DFT results

MgNiRh4Ga2 in P4/mmm, no. 123
functional: r²SCAN
principal component of the electric field gradient at the magnesium site: -0.09 ×10²¹ V/m²
EFG asymmetry parameter η at the Mg site: 0.00
Mg quadrupolar coupling constant CQ (absolute value): 0.440 MHz
Mg NQR frequency ν_NQR (highest line): 0.132 MHz
principal component of the electric field gradient at the nickel site: 1.76 ×10²¹ V/m²
EFG asymmetry parameter η at the Ni site: 0.00

RhSi4 in P3121, no. 152
functional: r²SCAN
principal component of the electric field gradient at the rhodium site: -1.44 ×10²¹ V/m²
EFG asymmetry parameter η at the Rh site: 0.89

Sr2IrPt3Sb4 in P-4m2, no. 115
functional: r²SCAN
principal component of the electric field gradient at the strontium site: -0.59 ×10²¹ V/m²
EFG asymmetry parameter η at the Sr site: 0.47
Sr quadrupolar coupling constant CQ (absolute value): 4.36 MHz
Sr NQR frequency ν_NQR (highest line): 0.714 MHz

Th2Hg in I4/mcm, no. 140
functional: r²SCAN
principal component of the electric field gradient at the thorium site: -45.5 ×10²¹ V/m²
EFG asymmetry parameter η at the Th site: 0.03
Th quadrupolar coupling constant CQ (absolute value): 3425 MHz
Th NQR frequency ν_NQR (highest line): 1027 MHz